OH-terminated amorphous SiO2 (4.1 OH nm⁻²), band of the Si-O stretch of OH bonded to Si (mixed with the motion of the slab's own bonds; the lower in wavenumber of 2 such; one mode per cell) at the reacting site before the step O-H* + SiCl4 → O-SiCl3* + HCl, 1.5 nm² cell; r²SCAN+rVV10 (remark: one small patch, and a learned potential made the glass; less sure, as it couples to atoms that were held); participation of the named motion in the band 76 %